Formula  Symmetry  Case  Method  Remark  Result
Cu2In  Cmcm  +0.5% biaxial strain in the (001) plane  WC  -  mean density of states in a window of roughly ±0.2 eV centred on E<sub>F</sub> 0.282 states/eV per atom
Ba4Sc4AsP3  I4mm  -  MACE-MPA-0 (machine-learned potential)  -  formation energy from the elements -0.96 eV per atom
KLi<sub>2</sub>F<sub>3</sub>  I4/mmm  -  PBEsol  doubtful: the cell is unstable against strain in DFT  C<sub>11</sub> 56.83 GPa; C<sub>12</sub> 101.5 GPa; C<sub>13</sub> 15.22 GPa; C<sub>33</sub> 90.59 GPa; C<sub>44</sub> 17.76 GPa
PdSe<sub>2</sub>Br<sub>6</sub>  P-1  -  r²SCAN+D3(BJ)  -  lowest q = 0 optical phonon frequency ν<sub>opt</sub> (minus sign if imaginary) 36.94 1/cm
MgZnO<sub>2</sub>  Cmmm  +1% biaxial strain in the (001) plane  PET-MAD-S 1.6 (machine-learned potential)  -  strain-induced change in total energy 1.069 meV per atom; average of the two in-plane principal stresses (tension taken as positive) 1.391 GPa
Cd3HgZn2Se6  P3m1  -  PET-OMat-S (machine-learned potential)  -  bulk modulus B 47 GPa
Zn5CdS4Te2  Cm  -  WC  doubtful  hole effective mass (harmonic mean over directions) 0.541 mₑ
ScHf<sub>5</sub>  P-62m  -  PBEsol  -  mean density of states in a window of roughly ±0.2 eV centred on E<sub>F</sub> 0.653 states/eV per atom; direction-averaged Drude plasma frequency 3.345 eV; Drude plasma frequency for light polarized in the basal plane 3.538 eV; c-axis Drude plasma frequency 2.922 eV; direction-averaged ρλ 17.89 10⁻¹⁶ Ω m²; resistivity–mean free path product in the basal plane 17.09 10⁻¹⁶ Ω m²